Simulation summary

At the r2SCAN level, Ge2La3PdSn3 in P-62m, hexagonal shows a 400–700 nm absorption cross section per volume of a sphere in water in the small-particle limit of 14 μm²/μm³ and a 700–1350 nm absorption cross section per volume of a sphere in water in the small-particle limit of 5.8 μm²/μm³. According to r2SCAN, GaLaRh2Sn in P4/nmm, tetragonal has a 400–700 nm absorption cross section per volume of a sphere in water in the small-particle limit of 19 μm²/μm³ and a 700–1350 nm absorption cross section per volume of a sphere in water in the small-particle limit of 7.3 μm²/μm³. According to r2SCAN, La2Rh7 in R-3m has a 400–700 nm absorption cross section per volume of a sphere in water in the small-particle limit of 13 μm²/μm³ and a 700–1350 nm absorption cross section per volume of a sphere in water in the small-particle limit of 3.5 μm²/μm³. At the r2SCAN level, AgPtRu in P4/nmm, tetragonal shows a 400–700 nm absorption cross section per volume of a sphere in water in the small-particle limit of 9.7 μm²/μm³ and a 700–1350 nm absorption cross section per volume of a sphere in water in the small-particle limit of 2.4 μm²/μm³. According to r2SCAN, Hf2Ta2Ir in I4/mmm has a 400–700 nm absorption cross section per volume of a sphere in water in the small-particle limit of 14 μm²/μm³ and a 700–1350 nm absorption cross section per volume of a sphere in water in the small-particle limit of 4.9 μm²/μm³. According to r2SCAN, Ca2In9Sn in P4/mmm, tetragonal has a 400–700 nm absorption cross section per volume of a sphere in water in the small-particle limit of 7.6 μm²/μm³ and a 700–1350 nm absorption cross section per volume of a sphere in water in the small-particle limit of 1.3 μm²/μm³. At the r2SCAN level, BaIn2La2Mg2 in R-3m, rhombohedral shows a 400–700 nm absorption cross section per volume of a sphere in water in the small-particle limit of 19 μm²/μm³ and a 700–1350 nm absorption cross section per volume of a sphere in water in the small-particle limit of 3.9 μm²/μm³. At the r2SCAN level, Ca4Mg2Zn3 in C2/m, monoclinic shows a 400–700 nm absorption cross section per volume of a sphere in water in the small-particle limit of 37 μm²/μm³ and a 700–1350 nm absorption cross section per volume of a sphere in water in the small-particle limit of 3.9 μm²/μm³.